Computed values

Formula	Symmetry	System	Functional	Remark	Result
rhombohedral BiSiSe3	R-3	vacancy on the Se sublattice, in the growth that favours it most	r2SCAN+rVV10 with HSE06 band edges	further charges may be stable	formation energy with Fermi level at valence band top (charge +2) 1.46 eV; formation energy with Fermi level at valence band top (charge +1) 1.53 eV; formation energy with Fermi level at valence band top (charge 0) 1.62 eV; formation energy with Fermi level at valence band top (charge -2) 3.12 eV; formation energy with Fermi level at valence band top (charge -3) 4.73 eV; formation energy with Fermi level at valence band top (charge -4) 6.21 eV
monoclinic BiSb7Te12	C2/m	Pb atom occupying a Bi lattice site, in the growth that favours it most	r2SCAN+rVV10 with HSE06 band edges	-	formation energy with Fermi level at valence band top (charge 0) 0.00 eV; formation energy with Fermi level at valence band top (charge -1) 0.00 eV